DFT results

DFT-PBEsol predicts that a (112̄0) slab of trigonal Sn₃SeTe₂ in P3̄m1 (film thickness 4.4 Å) has a conduction band minimum below the vacuum level of 3.76 eV. HSE06@PBE gives a nanosheet of rhombohedral AsSbSeTe₂ in R3m (1L) a conduction band minimum below the vacuum level of 3.91 eV. DFT-PBEsol predicts that a nanosheet of SrSbSe₃ has a conduction band minimum below the vacuum level of 4.63 eV. DFT (LDA) predicts that a (112̄0) slab of trigonal B₂NP in P3m1 (film thickness 8.6 Å) has a conduction band minimum below the vacuum level of 4.16 eV.